Relaxed structures from a DFT study of these cases:
- an As vacancy with added S near the interface of Al2O3 on cation-terminated In0.5Ga0.5As(001)
- an As vacancy near the interface of Al2O3 on cation-terminated In0.5Ga0.5As(001)

They can include metastable forms and reference structures, such as a clean host or a free molecule. Learned potentials proposed many of the starting structures, and made any amorphous part.

A periodic cell (Al58As47Ga28H2In28O98S, charge +1), relaxed in r2SCAN:
262
Lattice="11.849 0 0 0 11.7451 0 0.4268 0.5867 31.418" pbc="T T T"
In 6.54 5.631 0.016
In 0.476 0.112 0.055
Ga 9.109 3.135 0.1
O 7.902 10.6 0.128
Ga 2.673 3.314 0.238
In 11.446 6.606 0.272
In 6.153 0.061 0.455
Ga 2.927 9.169 0.858
Ga 8.995 9.279 0.85
As 4.401 4.741 1.521
As 7.669 1.81 1.664
As 10.277 4.712 1.665
As 7.555 7.47 1.749
As 1.701 1.667 1.826
As 1.567 7.467 1.834
As 10.57 10.781 1.891
As 4.446 10.629 2.008
In 0.074 3.221 3.122
In 5.946 3.271 3.078
Ga 9.044 0.368 3.229
Ga 3.128 6.085 3.193
Ga 8.907 6.076 3.245
In 6.024 8.965 3.286
In 0.107 9.116 3.319
Ga 3.031 0.351 3.394
As 1.715 4.636 4.645
As 7.662 10.541 4.635
As 4.487 1.8 4.724
As 10.336 1.843 4.722
As 7.547 4.63 4.699
As 4.361 7.594 4.741
As 10.322 7.574 4.683
As 1.714 10.548 4.798
In 6.062 0.248 6.138
In 0.122 6.13 6.122
Ga 8.987 9.075 6.137
In 11.916 0.312 6.163
Ga 3.068 3.217 6.164
Ga 8.949 3.231 6.188
In 6.005 6.138 6.172
Ga 3.056 9.084 6.232
As 1.7 1.75 7.64
As 10.348 4.69 7.629
As 7.611 7.628 7.629
As 10.336 10.549 7.623
As 7.62 1.729 7.656
As 4.417 4.674 7.654
As 1.68 7.603 7.656
As 4.447 10.56 7.652
Ga 3.062 0.276 9.097
Ga 8.988 0.259 9.103
In 6.025 3.21 9.113
In 11.936 3.209 9.099
Ga 3.057 6.139 9.095
Ga 8.99 6.163 9.08
In 6.02 9.08 9.121
In 11.922 9.085 9.1
As 4.42 1.744 10.582
As 10.36 1.721 10.585
As 1.674 4.706 10.566
As 7.635 4.702 10.576
As 4.43 7.575 10.583
As 10.348 7.598 10.589
As 7.629 10.539 10.588
As 1.676 10.553 10.573
In 6.062 0.305 12.033
Ga 3.043 3.24 11.987
Ga 9.013 3.229 12.015
Ga 3.024 9.034 11.984
Ga 8.973 9.048 12.038
In 11.943 0.261 12.084
In 6.052 6.153 12.088
In 11.954 6.154 12.077
As 4.412 10.503 13.372
As 1.687 1.83 13.496
As 7.646 1.821 13.497
As 4.41 4.652 13.51
As 10.32 10.495 13.516
As 10.392 4.656 13.566
As 1.672 7.63 13.585
As 7.669 7.589 13.597
Ga 3.087 12.011 14.75
Ga 9.002 0.31 14.897
In 5.993 9.128 14.909
In 6.001 3.216 15.005
Ga 3.08 6.122 14.955
In 11.944 3.191 15.095
Ga 9.016 6.05 15.066
In 11.829 9.015 15.07
As 1.628 10.711 16.224
As 4.522 1.485 16.311
As 7.467 10.777 16.313
As 4.505 7.543 16.416
As 10.386 1.598 16.529
As 7.658 4.552 16.544
S 1.799 4.712 16.483
As 10.389 7.441 16.665
Ga 2.91 9.049 17.415
Ga 8.773 9.139 17.523
Ga 3.096 2.872 17.628
In 6.45 6.455 17.821
In 0.439 0.481 18.037
Ga 8.891 2.848 18.026
O 1.529 7.994 18.151
In 6.098 0.415 18.3
In 0.389 6.26 18.339
O 7.39 8.192 18.402
O 1.597 2.195 18.522
O 7.871 1.515 18.925
O 4.335 3.371 18.912
H 9.659 3.748 19.028
O 2.828 10.026 19.082
O 8.763 10.203 19.126
O 3.389 6.049 19.493
O 4.317 0.732 19.575
Al 1.366 9.002 19.585
O 0.729 4.676 19.702
O 5.744 10.293 19.669
Al 4.591 4.864 19.781
O 6.091 5.843 19.798
Al 7.237 9.332 19.774
O 11.515 9.363 19.822
Al 1.157 3.001 20.036
O 11.692 11.796 19.968
Al 10.214 10.68 20.138
Al 4.049 10.814 20.14
O 11.779 6.98 20.459
Al 4.389 2.264 20.577
Al 8.034 1.493 20.751
O 11.487 2.546 20.797
O 6.29 2.22 20.879
O 2.271 8.326 20.941
Al 3.118 6.827 20.987
O 9.603 0.519 21.113
O 2.606 2.958 21.05
Al 0.47 5.533 21.233
O 7.212 8.236 21.197
Al 11.02 8.37 21.339
O 4.763 4.033 21.359
Al 6.221 6.734 21.369
O 9.608 9.566 21.407
O 8.584 3.118 21.493
Al 11.45 0.892 21.655
O 3.215 10.625 21.786
Al 10.312 3.309 21.937
Al 6.73 3.703 21.905
O 7.366 11.937 21.907
O 2.133 5.665 21.958
O 4.568 6.939 21.977
O 4.322 1.204 22.157
O 10.978 4.931 22.221
O 1.284 0.944 22.381
Al 3.083 4.094 22.424
O 6.943 5.451 22.359
O 9.92 7.413 22.465
Al 8.517 8.572 22.498
O 0.36 9.07 22.514
Al 2.178 9.256 22.464
Al 6.003 1.091 22.61
Al 9.004 11.506 22.808
Al 2.895 12.103 22.823
O 10.888 11.454 23.026
O 11.038 2.312 23.217
O 6.535 2.701 23.348
Al 10.297 6.051 23.493
O 1.629 3.758 23.595
O 2.904 8.105 23.625
O 4.181 4.757 23.685
O 8.574 9.979 23.669
Al 1.086 2.067 23.795
Al 3.835 6.568 23.811
O 7.632 7.697 23.826
Al 11.832 10.238 23.817
O 8.854 1.187 23.937
Al 7.281 6.002 24.05
O 1.824 10.346 24.055
O 8.968 5.185 24.23
O 6.191 0.463 24.368
O 2.828 1.294 24.354
O 11.782 6.369 24.43
Al 7.347 1.787 24.601
Al 1.209 5.117 24.726
O 5.322 6.818 24.718
Al 10.336 1.679 24.89
Al 8.2 8.945 25.097
Al 2.43 8.99 25.092
O 12.116 1.453 25.223
Al 5.062 4.631 25.233
O 6.82 4.778 25.241
O 2.659 5.949 25.243
O 11.045 9.559 25.23
O 6.38 9.545 25.385
O 9.5 7.563 25.545
Al 8.561 4.143 25.702
Al 11.431 7.775 25.703
O 10.265 3.36 25.763
Al 6.099 11.223 25.848
Al 3.718 1.454 25.886
Al 5.425 8.16 25.892
O 4.656 3.013 25.957
O 7.854 2.522 26.066
O 1.272 8.32 26.205
O 3.756 8.755 26.208
O 9.77 0.496 26.256
O 1.063 4.302 26.301
O 4.591 11.791 26.534
O 8.615 9.698 26.694
Al 10.307 10.507 26.698
Al 0.76 1.048 26.836
O 4.56 5.351 26.892
Al 2.648 5.103 27.019
O 11.167 6.565 27.045
O 2.416 1.486 27.12
Al 11.441 3.667 27.082
Al 9.402 6.648 27.051
O 6.6 7.466 27.074
O 12.116 11.174 27.057
O 8.753 5.035 27.249
O 6.967 12.05 27.196
Al 8.482 1.269 27.359
Al 2.625 8.095 27.593
Al 4.886 3.655 27.732
O 11.568 2.069 27.86
O 1.943 6.452 27.975
Al 7.651 8.831 28.033
Al 5.626 6.325 28.12
O 3.133 3.806 28.204
O 10.841 9.447 28.208
Al 12.133 6.204 28.446
O 4.191 7.554 28.397
O 6.073 9.705 28.434
Al 5.438 12.093 28.355
O 4.938 2.082 28.462
O 8.836 2.655 28.535
O 6.297 4.606 28.466
O 8.885 7.458 28.463
Al 12.229 10.415 28.617
Al 8.042 4.211 28.718
O 11.772 4.493 28.68
O 1.978 9.522 28.683
Al 3.105 1.948 28.756
O 9.256 12.037 28.804
O 3.732 11.896 29.145
Al 10.566 1.417 29.219
Al 5.211 8.559 29.427
Al 10.011 8.47 29.459
O 8.452 9.493 29.522
O 6.205 7.107 29.74
O 11.453 7.18 29.679
O 11.763 11.774 29.714
Al 3.04 10.468 29.762
Al 8.098 11.153 29.786
O 6.541 12.02 29.829
O 1.741 2.131 29.915
Al 0.654 3.535 30.017
O 8.344 4.742 30.434
O 10.906 2.677 30.566
O 4.194 9.372 30.584
H 4.146 3.264 30.685
O 1.501 4.652 31.067
O 10.474 8.81 31.181
O 2.151 10.774 31.247

A periodic cell (Al58As47Ga28H2In28O98S, net moment 1 μB), relaxed in r2SCAN:
262
Lattice="11.849 0 0 0 11.7451 0 0.4268 0.5867 31.418" pbc="T T T"
In 6.537 5.633 0.021
In 0.469 0.129 0.053
Ga 9.108 3.145 0.101
O 7.888 10.608 0.127
Ga 2.668 3.321 0.238
In 11.452 6.604 0.271
In 6.147 0.074 0.457
Ga 8.987 9.286 0.842
Ga 2.915 9.184 0.857
As 4.398 4.744 1.518
As 7.666 1.819 1.662
As 10.274 4.717 1.664
As 7.55 7.475 1.744
As 1.696 1.674 1.824
As 1.566 7.473 1.83
As 10.563 10.787 1.881
As 4.44 10.635 2.007
In 0.067 3.222 3.124
In 5.942 3.275 3.08
Ga 9.04 0.37 3.226
Ga 3.128 6.088 3.19
Ga 8.901 6.082 3.242
In 6.017 8.966 3.284
In 0.096 9.121 3.313
Ga 3.024 0.352 3.393
As 1.716 4.634 4.635
As 7.658 10.541 4.626
As 4.484 1.799 4.717
As 10.333 1.838 4.719
As 7.544 4.633 4.694
As 4.359 7.591 4.737
As 10.317 7.575 4.674
As 1.706 10.546 4.792
In 6.057 0.244 6.132
In 0.118 6.126 6.109
Ga 8.979 9.074 6.134
In 11.911 0.306 6.168
Ga 3.064 3.212 6.161
Ga 8.945 3.229 6.184
In 6.001 6.134 6.177
Ga 3.046 9.077 6.229
As 1.699 1.744 7.633
As 7.615 1.724 7.643
As 4.413 4.662 7.649
As 10.352 4.686 7.612
As 1.67 7.591 7.645
As 7.609 7.626 7.623
As 10.329 10.539 7.619
As 4.443 10.55 7.635
Ga 3.059 0.259 9.091
Ga 8.98 0.255 9.1
In 6.022 3.197 9.116
In 11.932 3.203 9.094
Ga 3.046 6.124 9.09
Ga 8.997 6.157 9.07
In 6.008 9.073 9.118
In 11.909 9.065 9.1
As 7.65 4.692 10.549
As 4.424 1.716 10.571
As 10.355 1.718 10.569
As 1.673 4.684 10.565
As 4.414 7.562 10.561
As 10.342 7.581 10.594
As 1.672 10.532 10.551
As 7.616 10.536 10.574
Ga 3.041 3.199 11.986
Ga 9.018 3.229 12.017
In 6.06 6.145 12.043
Ga 3.006 9.009 11.983
Ga 8.95 9.042 12.034
In 11.937 0.241 12.056
In 6.059 0.288 12.055
In 11.956 6.131 12.087
As 4.459 4.612 13.447
As 4.395 10.475 13.363
As 1.686 1.77 13.484
As 7.654 1.817 13.492
As 10.305 10.501 13.481
As 10.387 4.646 13.578
As 1.666 7.614 13.589
As 7.622 7.594 13.57
Ga 3.057 11.938 14.784
Ga 9.005 0.303 14.906
Ga 3.161 6.096 14.883
In 5.949 9.111 14.94
In 6.001 3.19 15.022
Ga 9.003 6.098 15.045
In 11.928 3.115 15.08
In 11.773 9.011 15.057
As 4.553 1.407 16.302
S 1.99 4.521 16.322
As 1.634 10.594 16.255
As 7.409 10.818 16.296
As 4.47 7.503 16.43
As 7.678 4.545 16.524
As 10.428 1.523 16.564
As 10.302 7.504 16.636
Ga 8.717 9.187 17.478
Ga 3.162 2.774 17.64
Ga 2.834 8.91 17.563
In 6.46 6.451 17.802
In 0.375 5.856 17.939
Ga 8.92 2.829 18.006
In 0.544 0.378 18.09
O 1.438 7.767 18.167
In 6.111 0.402 18.33
O 7.358 8.209 18.394
O 1.627 2.171 18.542
O 7.885 1.518 18.929
O 4.37 3.35 18.924
H 9.676 3.736 19.012
O 3.006 9.96 19.024
O 8.739 10.209 19.132
O 3.49 6.067 19.494
O 4.321 0.738 19.59
O 0.808 4.697 19.738
Al 0.968 8.391 19.713
O 5.807 10.352 19.715
Al 4.652 4.849 19.773
O 6.162 5.816 19.8
Al 7.243 9.337 19.774
O 11.325 9.293 19.834
Al 1.196 3.01 20.047
O 11.699 11.739 19.994
Al 10.171 10.696 20.134
Al 4.066 10.791 20.114
Al 4.409 2.259 20.587
O 11.877 7.109 20.644
Al 8.056 1.505 20.751
O 11.517 2.54 20.79
O 6.313 2.217 20.892
O 2.291 8.322 20.906
Al 3.192 6.849 20.974
O 9.624 0.554 21.108
O 2.642 2.959 21.068
Al 0.536 5.571 21.228
O 7.222 8.244 21.207
O 4.804 4.041 21.364
Al 6.256 6.727 21.356
O 8.606 3.139 21.486
Al 10.921 8.451 21.455
O 9.538 9.693 21.515
Al 11.467 0.884 21.634
O 3.234 10.641 21.783
Al 10.342 3.328 21.909
Al 6.754 3.712 21.9
O 7.393 11.946 21.916
O 2.203 5.69 21.964
O 4.619 6.972 21.989
O 4.343 1.222 22.177
O 10.995 4.971 22.175
O 1.292 0.954 22.382
Al 3.118 4.107 22.421
O 6.979 5.461 22.365
Al 2.18 9.282 22.408
O 9.851 7.455 22.5
O 0.351 9.142 22.52
Al 6.027 1.103 22.603
Al 8.442 8.622 22.552
Al 9.021 11.486 22.796
Al 2.911 12.115 22.818
O 10.897 11.501 23.059
O 11.054 2.365 23.224
O 6.563 2.718 23.348
Al 10.311 6.059 23.46
O 1.638 3.786 23.585
O 2.893 8.127 23.598
O 4.197 4.779 23.684
O 8.536 10.008 23.738
Al 1.09 2.093 23.781
Al 3.827 6.588 23.787
Al 11.863 10.3 23.843
O 8.871 1.192 23.93
O 7.588 7.718 23.87
Al 7.322 6.004 24.045
O 1.844 10.382 24.058
O 8.996 5.202 24.232
O 2.834 1.326 24.348
O 6.203 0.481 24.372
O 11.779 6.393 24.413
Al 7.37 1.796 24.592
Al 1.209 5.135 24.716
O 5.28 6.817 24.756
Al 10.348 1.689 24.868
Al 2.433 9.006 25.068
Al 8.179 8.961 25.142
O 12.126 1.467 25.214
Al 5.07 4.704 25.238
O 2.656 5.965 25.241
O 11.049 9.586 25.232
O 6.838 4.812 25.251
O 6.365 9.565 25.422
O 9.49 7.594 25.564
Al 8.573 4.155 25.704
Al 11.426 7.8 25.695
O 10.268 3.369 25.765
Al 3.723 1.498 25.875
Al 5.413 8.171 25.907
Al 6.097 11.252 25.85
O 4.654 3.064 25.958
O 7.856 2.537 26.064
O 1.272 8.339 26.188
O 3.747 8.784 26.202
O 9.775 0.513 26.258
O 1.059 4.325 26.295
O 4.596 11.837 26.537
O 8.614 9.719 26.726
Al 10.306 10.526 26.7
Al 0.766 1.069 26.829
O 4.557 5.385 26.912
Al 2.646 5.127 27.01
O 11.171 6.587 27.039
O 2.419 1.515 27.115
Al 11.443 3.682 27.077
Al 9.405 6.666 27.058
O 6.603 7.486 27.087
O 12.119 11.195 27.058
O 6.967 12.07 27.205
O 8.765 5.048 27.252
Al 8.487 1.285 27.353
Al 2.622 8.123 27.579
Al 4.883 3.686 27.727
O 11.573 2.087 27.859
O 1.945 6.477 27.97
Al 5.626 6.346 28.129
Al 7.656 8.843 28.056
O 3.126 3.831 28.202
O 10.849 9.462 28.211
Al 12.137 6.223 28.438
O 4.192 7.589 28.392
Al 5.437 12.134 28.353
O 4.936 2.116 28.466
O 8.844 2.67 28.533
O 6.302 4.625 28.466
O 8.89 7.467 28.478
O 6.091 9.72 28.468
Al 12.232 10.437 28.616
Al 8.046 4.225 28.716
O 11.773 4.512 28.675
O 1.98 9.547 28.678
Al 3.102 1.976 28.75
O 9.253 12.051 28.805
O 3.733 11.921 29.144
Al 10.562 1.436 29.212
Al 5.208 8.576 29.438
Al 10.021 8.483 29.465
O 8.467 9.507 29.538
O 11.462 7.193 29.677
O 11.76 11.794 29.712
O 6.192 7.118 29.753
Al 3.042 10.492 29.758
Al 8.089 11.167 29.782
O 6.538 12.05 29.83
O 1.74 2.151 29.912
Al 0.652 3.553 30.012
O 8.343 4.752 30.434
O 10.906 2.693 30.563
O 4.187 9.392 30.586
H 4.139 3.273 30.684
O 1.498 4.668 31.066
O 10.481 8.813 31.188
O 2.146 10.792 31.242

A periodic cell (Al58As47Ga28H2In28O98S, charge +1), relaxed in r2SCAN:
262
Lattice="11.849 0 0 0 11.7451 0 0.4268 0.5867 31.418" pbc="T T T"
In 6.525 5.649 0.018
In 0.477 0.122 0.067
Ga 9.095 3.153 0.105
O 7.89 10.61 0.15
Ga 2.673 3.329 0.25
In 11.441 6.611 0.278
In 6.141 0.07 0.48
Ga 2.912 9.168 0.85
Ga 8.987 9.286 0.863
As 4.399 4.748 1.52
As 7.664 1.821 1.665
As 10.268 4.718 1.665
As 7.547 7.473 1.748
As 1.702 1.672 1.828
As 1.561 7.467 1.832
As 10.569 10.787 1.889
As 4.428 10.622 2.007
In 0.063 3.218 3.117
In 5.939 3.274 3.081
Ga 9.041 0.371 3.224
Ga 3.121 6.083 3.19
Ga 8.896 6.077 3.245
In 6.011 8.961 3.284
In 0.099 9.116 3.317
Ga 3.022 0.344 3.397
As 1.712 4.628 4.629
As 7.66 10.534 4.616
As 4.484 1.792 4.716
As 10.332 1.837 4.717
As 7.542 4.627 4.697
As 4.355 7.583 4.736
As 10.316 7.57 4.675
As 1.705 10.54 4.798
In 6.064 0.235 6.122
In 0.118 6.118 6.105
Ga 8.977 9.069 6.127
In 11.907 0.302 6.162
Ga 3.058 3.207 6.15
Ga 8.943 3.222 6.181
In 5.996 6.128 6.173
Ga 3.047 9.067 6.226
As 1.694 1.744 7.626
As 7.62 1.711 7.64
As 4.407 4.653 7.64
As 10.354 4.675 7.609
As 1.671 7.58 7.643
As 7.606 7.62 7.617
As 4.451 10.541 7.625
As 10.324 10.537 7.614
Ga 8.982 0.247 9.101
Ga 3.066 0.258 9.059
In 6.011 3.179 9.092
In 11.924 3.19 9.096
Ga 3.044 6.109 9.084
Ga 8.996 6.149 9.052
In 6.009 9.064 9.111
In 11.905 9.058 9.081
As 7.647 4.665 10.518
As 1.682 10.536 10.51
As 4.421 1.702 10.563
As 10.357 1.703 10.59
As 1.674 4.666 10.567
As 4.418 7.544 10.556
As 10.338 7.574 10.574
As 7.612 10.531 10.575
Ga 3 9.015 11.934
In 11.983 0.235 12.045
In 6.055 0.285 12.049
Ga 3.047 3.181 11.979
Ga 8.992 3.216 12.008
In 6.073 6.11 12.014
Ga 8.958 9.039 12.012
In 11.947 6.122 12.062
As 4.381 10.461 13.348
As 4.461 4.6 13.441
As 1.713 1.762 13.522
As 7.622 1.82 13.515
As 10.346 4.66 13.548
As 7.644 7.554 13.533
As 1.633 7.664 13.531
As 10.361 10.471 13.452
Ga 9.057 0.291 14.816
Ga 3.109 6.141 14.762
Ga 3.041 11.871 14.813
In 5.95 9.05 14.853
In 11.866 3.12 15.015
In 5.97 3.207 15.076
Ga 9.046 6.139 15.075
In 11.703 8.919 15.095
S 1.97 4.539 16.117
As 7.626 10.593 16.152
As 4.661 1.253 16.314
As 1.548 10.584 16.271
As 4.445 7.483 16.377
As 10.379 1.562 16.538
As 7.679 4.556 16.536
As 10.431 7.322 16.757
Ga 2.895 8.995 17.501
Ga 8.835 9.014 17.509
In 6.448 6.464 17.777
Ga 8.917 2.878 18.021
In 0.401 0.396 18.066
In 6.484 11.944 18.075
Ga 3.442 1.931 18.181
In 1.712 5.706 18.18
O 1.53 7.767 18.172
O 7.339 8.218 18.407
O 1.633 2.062 18.621
O 7.915 1.524 18.939
O 4.381 3.297 19.015
H 9.694 3.74 19.044
O 3.233 9.946 18.964
O 8.746 10.214 19.085
O 3.381 5.966 19.507
O 4.058 0.843 19.637
O 0.822 4.635 19.732
Al 0.885 8.328 19.686
O 5.9 10.538 19.697
Al 4.66 4.793 19.813
O 6.068 5.867 19.786
O 11.287 9.266 19.804
Al 7.255 9.372 19.77
O 11.673 11.714 20.009
Al 1.203 2.933 20.102
Al 10.148 10.69 20.137
Al 4.108 10.862 20.106
O 11.851 7.075 20.642
Al 4.426 2.283 20.73
Al 8.024 1.493 20.769
O 11.497 2.533 20.808
O 2.257 8.323 20.837
O 6.298 2.216 20.937
Al 3.136 6.849 21.016
O 9.597 0.55 21.117
O 2.634 2.961 21.141
Al 0.474 5.531 21.224
O 7.175 8.277 21.203
O 4.79 4.056 21.428
Al 6.236 6.742 21.357
Al 10.893 8.433 21.448
O 8.582 3.129 21.512
O 9.51 9.664 21.481
Al 11.447 0.867 21.647
O 3.237 10.629 21.749
Al 10.314 3.306 21.938
Al 6.774 3.705 21.956
O 2.148 5.676 21.95
O 4.586 6.95 21.956
O 7.383 11.942 21.951
O 4.356 1.159 22.22
O 10.95 4.954 22.18
O 1.28 0.948 22.386
O 6.958 5.474 22.366
Al 2.163 9.282 22.357
Al 3.071 4.123 22.478
O 9.826 7.446 22.491
Al 8.423 8.63 22.549
O 0.337 9.139 22.492
Al 6.032 1.077 22.674
Al 9.006 11.508 22.825
Al 2.884 12.067 22.848
O 10.88 11.486 23.045
O 11.045 2.352 23.24
O 6.546 2.712 23.396
Al 10.273 6.062 23.473
O 1.608 3.793 23.616
O 2.868 8.119 23.553
O 4.166 4.787 23.724
O 8.543 10.013 23.732
Al 1.081 2.085 23.797
Al 11.852 10.292 23.827
Al 3.806 6.594 23.852
O 7.585 7.734 23.865
O 8.867 1.208 23.954
O 1.851 10.395 24.006
Al 7.261 6.034 24.069
O 8.955 5.214 24.239
O 6.215 0.473 24.416
O 2.82 1.317 24.36
O 11.752 6.395 24.41
Al 7.369 1.796 24.643
Al 1.178 5.15 24.743
O 5.303 6.857 24.725
Al 10.34 1.708 24.904
Al 2.425 9.01 25.032
Al 8.181 8.971 25.144
O 12.117 1.469 25.23
Al 5.065 4.626 25.25
O 2.624 6.002 25.243
O 11.045 9.597 25.223
O 6.814 4.806 25.256
O 6.373 9.572 25.424
O 9.487 7.602 25.562
Al 8.563 4.172 25.715
Al 11.414 7.81 25.694
O 10.268 3.394 25.772
Al 3.708 1.468 25.897
Al 5.417 8.186 25.911
Al 6.101 11.244 25.896
O 4.655 3.02 25.974
O 7.859 2.555 26.095
O 1.266 8.354 26.159
O 3.74 8.79 26.159
O 9.766 0.529 26.278
O 1.056 4.336 26.315
O 4.587 11.817 26.56
O 8.614 9.733 26.723
Al 10.305 10.538 26.707
Al 0.755 1.075 26.849
O 4.547 5.368 26.884
Al 2.639 5.134 27.029
O 11.167 6.598 27.04
O 2.41 1.511 27.134
Al 11.435 3.696 27.1
Al 9.4 6.679 27.064
O 6.613 7.482 27.07
O 12.111 11.199 27.058
O 6.964 12.087 27.231
O 8.753 5.066 27.259
Al 8.484 1.299 27.39
Al 2.616 8.136 27.554
Al 4.875 3.678 27.746
O 11.562 2.096 27.869
O 1.937 6.496 27.965
Al 5.628 6.345 28.108
Al 7.655 8.855 28.056
O 3.123 3.837 28.212
O 10.842 9.47 28.212
O 4.197 7.594 28.34
Al 12.131 6.238 28.446
O 6.076 9.72 28.439
Al 5.432 12.132 28.384
O 4.928 2.114 28.49
O 6.292 4.629 28.457
O 8.886 7.483 28.48
O 8.836 2.689 28.551
Al 12.229 10.439 28.618
Al 8.037 4.239 28.726
O 11.772 4.526 28.691
O 1.98 9.55 28.658
Al 3.094 1.975 28.774
O 9.253 12.069 28.833
Al 10.574 1.439 29.237
O 3.725 11.923 29.163
Al 5.198 8.574 29.415
Al 10.014 8.496 29.473
O 8.456 9.52 29.538
O 6.178 7.117 29.735
O 11.456 7.21 29.68
O 11.768 11.796 29.715
Al 3.033 10.485 29.757
Al 8.095 11.178 29.81
O 1.726 2.156 29.92
O 6.533 12.038 29.851
Al 0.648 3.564 30.034
O 8.331 4.768 30.439
O 10.902 2.703 30.575
O 4.176 9.376 30.57
H 4.129 3.272 30.686
O 1.502 4.677 31.079
O 10.473 8.823 31.193
O 2.134 10.773 31.239
